DFT results

## Ti$_2$VSn [P4/mmm], (110) facet, 4.7 Å film
hybrid DFT (HSE06) results
calculated energy gap: 0.00 eV

## Rb$_2$MgClBr$_3$ [Immm], (100) facet, 7.5 Å film
hybrid DFT (HSE06) results
calculated energy gap: 4.39 eV

## Hf$_3$ZrS$_8$ [R$\bar{3}$m], free-standing 2D crystal, 2 layers
rev-vdW-DF2 results
calculated energy gap: 1.00 eV

## La5Ga2 [C2/c], (001) surface, 13.0 Å film
hybrid DFT (HSE06) results
calculated energy gap: 0.00 eV